compound  system  method  remark  thermochemical threshold energy at 0 K [eV]
gas-phase ion-pair formation e⁻ + tBuOH → tBu⁺ + OH⁻ + e⁻  parent molecule: tert-butanol  r2SCAN-D4//ωB97X-D3(BJ)  not checked against measurements  8.88
polar dissociation of an isolated Se(NH2)2 molecule to Se(NH2)⁺ and NH2⁻ by electron impact  -  r2SCAN-D4//ωB97X-D3(BJ)  not checked against measurements  10.21
gas-phase DI channel e⁻ + BCl(OH)2 → 2e⁻ + B(OH)2⁺ + Cl  -  ωB97M-V//ωB97X-D3(BJ)  not checked against measurements  11.93
gas-phase reaction e + CoF4 → CoF3 + F⁺ + 2e  -  r2SCAN-D4//ωB97X-D3(BJ)  not checked against measurements  20.06